DFT results

| compound | space group | method | remark | result |
|---|---|---|---|---|
| V4CrOs | P3m1 | r2SCAN | the magnetic order is undecided | highest magnetic moment on any atom 0.32 μ_B; magnetization 0.01 T; absolute value of the spin polarization at EF 6 %; magnetic energy difference ΔE = E_other − EFM (lowest-energy other order) 0.0 meV per magnetic atom |
| AlSbO4 | No. 65 | r2SCAN | - | atomic volume 10.2 Å³ per atom |